DFT results

Formula  Functional  Remark  Result
Ga<sub>17</sub>Ge<sub>45</sub>Te<sub>12</sub>Se<sub>26</sub> glass  r2SCAN+rVV10  a learned potential made the glass; this method failed its lab check; its conductivities tend to be low  Allen-Feldman thermal conductivity (100 K) 0.201 W/(m K); Allen-Feldman thermal conductivity (150 K) 0.219 W/(m K); Allen-Feldman thermal conductivity (200 K) 0.226 W/(m K); Allen-Feldman thermal conductivity (250 K) 0.230 W/(m K); Allen-Feldman thermal conductivity (400 K) 0.234 W/(m K); Allen-Feldman thermal conductivity (500 K) 0.235 W/(m K)
40.8Al<sub>2</sub>O<sub>3</sub>·59.2HfO<sub>2</sub> glass  r2SCAN+rVV10  a learned potential made the glass; this method failed its lab check; its conductivities tend to be low  Allen-Feldman thermal conductivity (600 K) 1.18 W/(m K)
amorphous Ge19Te72S9  r2SCAN+rVV10  a learned potential made the glass; this method failed its lab check; its conductivities tend to be low  Allen-Feldman thermal conductivity (600 K) 0.124 W/(m K)
29.9Ta<sub>2</sub>O<sub>5</sub>·40.3TiO<sub>2</sub>·29.9PbO glass  r2SCAN+rVV10  a learned potential made the glass; this method failed its lab check; its conductivities tend to be low  Allen-Feldman thermal conductivity (100 K) 0.315 W/(m K); Allen-Feldman thermal conductivity (150 K) 0.431 W/(m K); Allen-Feldman thermal conductivity (200 K) 0.516 W/(m K); Allen-Feldman thermal conductivity (250 K) 0.578 W/(m K); Allen-Feldman thermal conductivity (400 K) 0.682 W/(m K); Allen-Feldman thermal conductivity (500 K) 0.716 W/(m K)
(La<sub>2</sub>O<sub>3</sub>)<sub>0.54</sub>(Y<sub>2</sub>O<sub>3</sub>)<sub>0.24</sub>(Al<sub>2</sub>O<sub>3</sub>)<sub>0.22</sub> glass  r2SCAN+rVV10  a learned potential made the glass; this method failed its lab check; its conductivities tend to be low  Allen-Feldman thermal conductivity (100 K) 0.418 W/(m K); Allen-Feldman thermal conductivity (150 K) 0.558 W/(m K); Allen-Feldman thermal conductivity (200 K) 0.650 W/(m K); Allen-Feldman thermal conductivity (250 K) 0.711 W/(m K); Allen-Feldman thermal conductivity (400 K) 0.800 W/(m K); Allen-Feldman thermal conductivity (500 K) 0.825 W/(m K)
71.8SiO<sub>2</sub>·19.2Al<sub>2</sub>O<sub>3</sub>·9P<sub>2</sub>O<sub>5</sub> glass  r2SCAN+rVV10  a learned potential made the glass; this method failed its lab check; its conductivities tend to be low  Allen-Feldman thermal conductivity (100 K) 0.450 W/(m K); Allen-Feldman thermal conductivity (150 K) 0.623 W/(m K); Allen-Feldman thermal conductivity (200 K) 0.744 W/(m K); Allen-Feldman thermal conductivity (250 K) 0.832 W/(m K); Allen-Feldman thermal conductivity (400 K) 0.990 W/(m K); Allen-Feldman thermal conductivity (500 K) 1.05 W/(m K)
amorphous Si39Hf37Al24 oxide  r2SCAN+rVV10  a learned potential made the glass; this method failed its lab check; its conductivities tend to be low  Allen-Feldman thermal conductivity (600 K) 0.825 W/(m K)
56.2In<sub>2</sub>O<sub>3</sub>·43.8HfO<sub>2</sub> glass  r2SCAN+rVV10  a learned potential made the glass; this method failed its lab check; its conductivities tend to be low  Allen-Feldman thermal conductivity (100 K) 0.442 W/(m K); Allen-Feldman thermal conductivity (150 K) 0.592 W/(m K); Allen-Feldman thermal conductivity (200 K) 0.699 W/(m K); Allen-Feldman thermal conductivity (250 K) 0.773 W/(m K); Allen-Feldman thermal conductivity (400 K) 0.885 W/(m K); Allen-Feldman thermal conductivity (500 K) 0.918 W/(m K)
amorphous Si90C10 at 2.368 g/cm³  r2SCAN+rVV10  a learned potential made the glass; this method failed its lab check; its conductivities tend to be low  Allen-Feldman thermal conductivity (600 K) 0.859 W/(m K)
amorphous In55Zn39Ga6 oxide  r2SCAN+rVV10  a learned potential made the glass; this method failed its lab check; its conductivities tend to be low  Allen-Feldman thermal conductivity (600 K) 0.858 W/(m K)
B<sub>59</sub>H<sub>41</sub> glass (at.%, 1.820 g/cm3)  r2SCAN+rVV10  a learned potential made the glass; the glass is under strong stress; this method failed its lab check; its conductivities tend to be low  Allen-Feldman thermal conductivity (600 K) 1.09 W/(m K)
(SiO<sub>2</sub>)<sub>0.93</sub>(ZrO<sub>2</sub>)<sub>0.07</sub> glass  r2SCAN+rVV10  a learned potential made the glass; this method failed its lab check; its conductivities tend to be low  Allen-Feldman thermal conductivity (600 K) 1.05 W/(m K)
(HfO<sub>2</sub>)<sub>0.76</sub>(GeO<sub>2</sub>)<sub>0.24</sub> glass  r2SCAN+rVV10  a learned potential made the glass; this method failed its lab check; its conductivities tend to be low  Allen-Feldman thermal conductivity (100 K) 0.363 W/(m K); Allen-Feldman thermal conductivity (150 K) 0.494 W/(m K); Allen-Feldman thermal conductivity (200 K) 0.595 W/(m K); Allen-Feldman thermal conductivity (250 K) 0.670 W/(m K); Allen-Feldman thermal conductivity (400 K) 0.797 W/(m K); Allen-Feldman thermal conductivity (500 K) 0.837 W/(m K)
amorphous Ge27Se50Te23  r2SCAN+rVV10  a learned potential made the glass; this method failed its lab check; its conductivities tend to be low  Allen-Feldman thermal conductivity (100 K) 0.118 W/(m K); Allen-Feldman thermal conductivity (150 K) 0.125 W/(m K); Allen-Feldman thermal conductivity (200 K) 0.128 W/(m K); Allen-Feldman thermal conductivity (250 K) 0.130 W/(m K); Allen-Feldman thermal conductivity (400 K) 0.132 W/(m K); Allen-Feldman thermal conductivity (500 K) 0.132 W/(m K)
Ge<sub>27</sub>Si<sub>42</sub>Te<sub>5</sub>Se<sub>26</sub> glass  r2SCAN+rVV10  a learned potential made the glass; this method failed its lab check; its conductivities tend to be low  Allen-Feldman thermal conductivity (100 K) 0.200 W/(m K); Allen-Feldman thermal conductivity (150 K) 0.225 W/(m K); Allen-Feldman thermal conductivity (200 K) 0.237 W/(m K); Allen-Feldman thermal conductivity (250 K) 0.243 W/(m K); Allen-Feldman thermal conductivity (400 K) 0.251 W/(m K); Allen-Feldman thermal conductivity (500 K) 0.253 W/(m K)
Ge<sub>8</sub>Sb<sub>27</sub>Te<sub>8</sub>Se<sub>57</sub> glass  r2SCAN+rVV10  a learned potential made the glass; this method failed its lab check; its conductivities tend to be low  Allen-Feldman thermal conductivity (600 K) 0.151 W/(m K)